Computed values

Formula  Case  Functional  Remark  Result
the reaction Al(N(CH3)2)3* + CuI* → Al(N(CH3)2)3I* + Cu* on Al/Cu-terminated η2-CuAl(001) (axes b < c < a)  -  RPBE//rev-vdW-DF2  the barrier may be too low, as DFT didn't follow the whole path  activation energy relative to the separately adsorbed reactants 1.35 eV
reaction Rh(cod)(Cp)* + O* → Rh(cyclo[CCHCHCHCH])(cod)* + OH* on Rh(111) precovered with 7.6 O per nm²  1.57 nm² cell, cod: 1,5-cyclooctadiene  optB88-vdW//rev-vdW-DF2  the same calculation in rev-vdW-DF2 missed its lab check on clean surfaces' barriers; the layer rearranges into a higher form than its reference, and a lower one may exist; the layer has a lower arrangement that the search missed; the search may have missed a lower arrangement of the layer  activation energy relative to the separately adsorbed reactants 0.68 eV
MoCl5* + Si* → MoCl4* + SiCl* on Mo(321) predosed to 5.4 Si per nm²  periodic surface cell of 1.11 square nanometres  rev-vdW-DF2  this method missed its lab check on clean surfaces' barriers; an adsorbed state may be short-lived; it may split as it lands; a lower minimum lies just before the saddle; the top lies below the separated reactants or products  activation energy relative to the separately adsorbed reactants -0.05 eV
reaction WO2Cl2* + Si* → WO2Cl* + SiCl* on Si-terminated tetragonal WSi2(112) precovered with 14.5 Si per nm²  periodic surface cell of 1.24 square nanometres  r2SCAN+rVV10//rev-vdW-DF2  the same calculation in rev-vdW-DF2 missed its lab check on clean surfaces' barriers; the surface itself rearranges; the search may have missed a lower arrangement of the layer; only an estimate, as no saddle converged  activation energy relative to the separately adsorbed reactants 0.62 eV; ΔETS relative to the clean surface (gas-phase reference for both) 0.58 eV
reaction of adsorbed MoF2 with adsorbed H to form adsorbed MoF and adsorbed HF on the Si-terminated (110) facet of Mo5Si3  -  rev-vdW-DF2  this method missed its lab check; the saddle is only one stage's, and another may be higher; DFT didn't follow the whole path  activation energy relative to the separately adsorbed reactants 1.19 eV
elementary step Si2H6(ads) + Cl(ads) → SiH3SiH2(ads) + HCl(ads) on NiSi(111) (Ni/Si termination) precovered with 6.9 Cl atoms/nm²  periodic surface cell of 1.16 square nanometres  r2SCAN+rVV10//rev-vdW-DF2  the same calculation in rev-vdW-DF2 missed its lab check on clean surfaces' barriers; the layer rearranges into a higher form than its reference, and a lower one may exist; the surface itself rearranges  activation energy relative to the separately adsorbed reactants 1.10 eV
reaction ZrF4* + AlH2* → AlH2F* + ZrF3* on D0₂₃-structured ZrAl3(110) with Al termination  -  optB88-vdW//rev-vdW-DF2  the same calculation in rev-vdW-DF2 missed its lab check  activation energy relative to the separately adsorbed reactants 0.76 eV
*Mo(NH2)Br4 + *H → *Mo(NH2)Br3 + *HBr over Mo/N-terminated β-phase Mo2N(001)  -  optB88-vdW//rev-vdW-DF2  the same calculation in rev-vdW-DF2 missed its lab check; the path's real top is probably higher; only an estimate, as no saddle converged  activation energy relative to the separately adsorbed reactants 2.29 eV
Hf(NH)Br3* + H* -> Hf(NH)Br2* + HBr* on Hf/N-terminated HfN (100)  -  r2SCAN+rVV10//rev-vdW-DF2  the same calculation in rev-vdW-DF2 missed its lab check; close to its periodic image, so may depend on the cell's size; freeing the products takes more than this barrier; the path's real top is probably higher; probably too high; only an estimate, as no saddle converged; a reactant or product has no intact minimum  activation energy relative to the separately adsorbed reactants 3.24 eV
reaction Cu(CH3)* + H* → Cu* + CH4* on Al/Cu-terminated θ-CuAl2(101)  -  r2SCAN+rVV10//rev-vdW-DF2  the same calculation in rev-vdW-DF2 missed its lab check  activation energy relative to the separately adsorbed reactants 1.40 eV
the reaction Ni(EtCp)* + H* → Ni* + EtCpH* on Al-terminated NiAl(100)  EtCpH: 1-ethylcyclopentadiene  r2SCAN+rVV10//rev-vdW-DF2  the same calculation in rev-vdW-DF2 missed its lab check; the saddle is only one stage's, and another may be higher; DFT didn't follow the whole path; the saddle is mainly another motion than the bond's breaking  activation energy relative to the separately adsorbed reactants 2.17 eV
adsorbed Ti(CH3)Cl3 reacting with adsorbed H to give adsorbed TiCl3 plus adsorbed CH4 on the Al-terminated (110) surface of Al3Ti precovered with 17.1 H per nm²  periodic surface cell of 1.4 square nanometres  r2SCAN+rVV10//rev-vdW-DF2  the same calculation in rev-vdW-DF2 missed its lab check on clean surfaces' barriers; the layer rearranges into a higher form than its reference, and a lower one may exist; the search may have missed a lower arrangement of the layer  activation energy relative to the separately adsorbed reactants 0.28 eV